DFT results

The band of the Si-O stretch of O bonded to Hf and Si (mixed with the Hf-O stretch of O bonded to Hf and Si; one mode per cell) at the reacting site after the step O-SiMe3* + HfCl4 → O-HfCl3* + SiMe3Cl (earlier: SiMe3(NMe2) binds at O-H and loses NMe2 as HNMe2) on Q³ α-cristobalite SiO₂(101) surface (4.9 SiOH nm⁻²) (1.6 nm² surface cell) was studied in rev-vdW-DF2 (remark: such values missed their lab check in r2SCAN+rVV10; the product may have lower forms), where its harmonic frequency ω equals 999 cm^-1. The band of the bend of OH bonded to Hf (one mode per cell) at the reacting site before the step O-H* + AlEt3 → O-AlEt2* + C2H6 on hydroxylated monoclinic HfO₂(-111) with terminal and bridging OH densities of 2.3 and 2.3 nm⁻² respectively (1.3 nm² surface cell) was studied in rev-vdW-DF2 (remark: such values missed their lab check in r2SCAN+rVV10), where its harmonic frequency ω equals 679 cm^-1.